{"compound": "KIO₄", "space_group": "P2/c, No. 13", "method": "DFT-r2SCAN", "crystal density [g/cm3]": 3.95, "signed distance to the hull of all other phases (positive above) [meV atom⁻¹]": 122, "energy of cohesion [eV/atom]": 2.96, "measured": "KIO4 (tetragonal, I41/a): density 3.618 g/cm³ (288 K)"}